Simulation summary

Formula, Symmetry, Method, Result
Bi2CuInO6, P-1, r2SCAN+rVV10, max. atomic moment 0.56 μB; saturation magnetization 0.00 T
Li6MnO4, P-42m, r2SCAN+U, max. atomic moment 4.00 μB; saturation magnetization 0.00 T; energy of the lowest non-ferromagnetic order relative to the ferromagnetic state -4.6 meV per magnetic atom